First-principles data

We ran GGA-PBEsol on MnBaP₂Se₈ (P-3) and found that its mean atomic volume is 23.5 Å³ per atom.
When Ge substituting for Sb (next to 1 Al and 3 In) in InAl5P4Sb2 (P3m1) (1 in 6) is calculated with MS-B86bl (remark: doubtful: it includes the strain energy of another functional's geometry), the substitution energy E_sub is -0.27 eV.
We ran HSE on the (001) Rh₈Nb surface (I4/mmm) (3.8 Å thin film) and found that its electron work function is 4.88 eV.
When a neutral molybdenum-site vacancy (V_Mo) (next to 10 Mo and 4 Ta) in Mo₅Ta₂ (R-3m) (supercell size: 28 atoms, chemical potential limit: Ta-rich) is calculated with MS-PBEl (remark: doubtful: it includes the strain energy of another functional's geometry), the formation energy is 3.66 eV.
We ran HSE on Re substituting for Si in Cu2ZnSiS4 (Pmn21) (1 in 4) and found that its unit-cell parameter a is 7.408 Å, its unit-cell edge length b is 6.487 Å, its unit-cell parameter c is 6.169 Å, its average bond length at the dopant site (4 nearest neighbors) is 2.249 Å and its per-atom volume change ΔV/V0 is 1.109 %.
We ran PET-OMat-S (machine-learned potential) on Ni substituting for B in Cu2AlBSe4 (I-4) (1 in 4) and found that its substitution energy E_sub is -0.06 eV.
We ran GGA-PBEsol on carbon replacing boron (C_B) in Fe₄LuB (P6/mmm) (on 1 of 6 sublattice sites) and found that its substitution energy E_sub is 0.60 eV.
We ran r²SCAN on Ga₃InN₂As₂ (P3m1) and found that its unit-cell parameter a is 3.650 Å and its unit-cell parameter c is 12.31 Å.